{"compound": "RhSi(110)/PtAs2(110) interface", "method": "r²SCAN+rVV10 with HSE06 band edges", "remark": "this method failed a lab check: a barrier's change between two metals on one substrate", "hole injection barrier [eV]": 0.40}
{"compound": "AlB2-type YSi2(10-10)/ZnSb(100) interface", "method": "r²SCAN+rVV10 with HSE06 band edges", "remark": "this method failed a lab check: a barrier's change between two metals on one substrate", "hole injection barrier [eV]": 0.03}
{"compound": "amorphous Ti0.9B0.1O1.95 on GaN", "method": "r²SCAN with hybrid band edges", "remark": "a learned potential made the glass; this method missed its lab check", "VBO (hole barrier) [eV]": 1.252}
{"compound": "FePt(100)/Sr3BiN(110) interface", "method": "r²SCAN+rVV10 with HSE06 band edges", "remark": "this method failed a lab check: a barrier's change between two metals on one substrate", "hole injection barrier [eV]": -0.04}
{"compound": "Imm2 Cu2SnTe3(010) on Pa-3 PtAs2(110)", "method": "r²SCAN+rVV10 with HSE06 band edges", "remark": "this method failed a lab check: a barrier's change between two metals on one substrate", "hole injection barrier [eV]": 0.24}
{"compound": "PaN(110)/rhombohedral GeTe(11-20) interface", "method": "r²SCAN+rVV10 with HSE06 band edges", "remark": "this method failed a lab check: a barrier's change between two metals on one substrate", "hole injection barrier [eV]": -0.22}
{"compound": "ZrC(100)/Sr3BiN(100) interface", "method": "r²SCAN+rVV10 with HSE06 band edges", "remark": "this method failed a lab check: a barrier's change between two metals on one substrate", "hole injection barrier [eV]": -0.04}
{"compound": "interface between amorphous Y0.7Ta0.3O1.31N0.33 and 1L MoS2", "method": "r²SCAN with hybrid band edges", "remark": "a learned potential made the glass; this method failed its lab check", "VBO (hole barrier) [eV]": -0.198}